Task: estimate the SevenNet-l3i5 (machine-learned potential) result for Ca4La3YIr4Zn4 in C2, #5.
Answer: transverse elastic wave velocity in the polycrystal 1.656 km s⁻¹ and elastic-constant Debye temperature TD 190.5 K

Q: What does r2SCAN meta-GGA give for a carbon-on-nitrogen substitution (site 3 of 4) in Ga2Al3N4P in R3m, #160 (1/12 substitution)?
A: The N(E) within ~0.4 eV of EF is 0.041 states/eV per atom.

Task: estimate the MS-B86bl result for an aluminum-on-gallium substitution in YPd5Ga in P4/mmm, #123 (1/4 substitution) (remark: doubtful: it includes the strain energy of another functional's geometry).
Answer: substitution energy -0.4 eV

Q: What does BEEF-vdW give for a (110)-oriented Pd4Cu surface in I4/mmm, #139 (7.7 Å thick layer)?
A: The E_vac − EF is 5.3 eV.

Task: estimate the r2SCAN meta-GGA result for LaY5As5P in Cm, #8.
Answer: cell volume per atom 25 Å³ per atom

Q: What does r2SCAN+D4 give for the (100) surface of Ag2InGaSe2Te2 in C2 (6.2 Å film) (remark: doubtful: the cells may differ in a second way, such as a distortion that only some of them made, so their differences needn't come from the stated change)?
A: The E_vac − E_VBM is 5.5 eV.

Task: estimate the HSE06 hybrid DFT result for LiGaO2 in I-42d, #122.
Answer: lattice parameter along the a axis 4.459 Å, unit-cell edge length c 8.671 Å, D_calc 4.187 g/cc, mean nearest-neighbour (NN) spacing 1.883 Å and shortest interatomic distance 1.851 Å
When LiGaO2 (phase not stated) is measured, the density is 4187 kg/m³ (single crystal, orthorhombic 2mm).

Q: What does r2SCAN+D3(BJ) give for a (100)-oriented Sc2In3 surface in P4/m, #83 (3.5 Å thick layer)?
A: The surface energy is 1.3 J/m².